Simulation summary

| Compound | Symmetry | Case | Method | Remark | Result |
|---|---|---|---|---|---|
| Ag2MgSiSeS3 | Cm, #8 | - | DFT (r2SCAN) | - | density 4.09 g cm⁻³; decomposition energy ΔEd (compound minus competing phases) 56 meV per atom; crystal binding energy relative to isolated atoms 3.66 eV atom⁻¹ |
| VO | Pmmn | temperature: 300, mass of: O, mass: 50.9 | Boltzmann equation in the hybrid HSE06, with O's mass set to 50.9 | without scattering by spins | direction-averaged lattice thermal conductivity κ_lat at room temperature from the HSE06 phonon BTE with one element's atomic mass altered 63.46 W/m·K; lattice thermal conductivity along the most conductive direction at room temperature from the Boltzmann transport equation (HSE06, atomic mass of one element changed) 76.31 W/m·K; phonon thermal conductivity κph in the lowest-κ direction at room temperature, from the Boltzmann equation with the HSE06 hybrid functional and a modified mass for one element 54.71 W/m·K; κph along the most conductive direction divided by κph along the least conductive at room temperature (Peierls–Boltzmann equation, HSE06, one element's mass artificially changed) 1.39; average isotopically pure lattice thermal conductivity at room temperature (BTE, HSE06, atomic mass of one element changed) 63.91 W/m·K; κL along a at room temperature (HSE06 BTE, one element's mass changed) 76.31 W/m·K |